monoclinic Ga4In2P5Sb [Cm, #8], neutral vacancy on the Ga sublattice (site 4 of 4), 36-atom cell by DFT-PBEsol (remark: doubtful) => net spin moment of the cell 0.290 μB, largest spin moment on one atom 0.026 μB
cubic GaFe2Ti [Fm-3m, #225], neutral Ga-on-Ti antisite, 32-atom cell by BEEF-vdW (remark: doubtful) => net spin moment of the cell 7.509 μB
Co2AsO4Cl [P21/m], Si substituting for As, 1 in 4 by DFT-PBEsol => net spin moment of the cell 25 μB, largest spin moment on one atom 2.529 μB
cubic CoLaSrH6 [F-43m, #216], neutral La self-interstitial, 36-atom cell by HSEsol (remark: doubtful) => net spin moment of the cell 11 μB
orthorhombic Fe4OF7 [Imm2, #44], Os substitutional on Fe (site 1 of 3), 1 in 12 by DFT (r2SCAN) (remark: doubtful: the moment doesn't fit the electron count, so bands are partly filled on this k-mesh) => net spin moment of the cell 3.516 μB, largest spin moment on one atom 3.814 μB
Ba2LaRuO6 [P-1], Cl substituting for O (site 1 of 3), 1 in 24 by r2SCAN+D3(BJ) (remark: not the ground state) => net spin moment of the cell 11 μB, largest spin moment on one atom 1.675 μB
ferroelectric lithium tantalate [R3c, #161], Sc substitutional on Ta, 1 in 14 by BLYP => net spin moment of the cell 1.999 μB, largest spin moment on one atom 0.437 μB
AmOBr [P4/nmm], neutral Am vacancy, 24-atom cell by DFT (r2SCAN) => net spin moment of the cell 39 μB, largest spin moment on one atom 5.218 μB
Gd2Ge2O7 [C2/m], neutral Ge vacancy, 33-atom cell by DFT-PBEsol (remark: doubtful) => net spin moment of the cell 46 μB
GdCuOSe [P4/nmm], As substituting for Se, 1 in 8 by vdW-DF2 (remark: doubtful) => net spin moment of the cell 55.67 μB, largest spin moment on one atom 6.732 μB
orthorhombic CuScCaSe3 [Cmcm, #63], Ni substitutional on Cu, 1 in 6 by DFT-PBEsol (remark: doubtful) => net spin moment of the cell 0.500 μB, largest spin moment on one atom 0.281 μB
tetragonal ZnBeTe2 [I-42d, #122], B substitutional on Zn, 1 in 8 by r2SCAN+D4 (remark: doubtful) => net spin moment of the cell 0.111 μB, largest spin moment on one atom 0.039 μB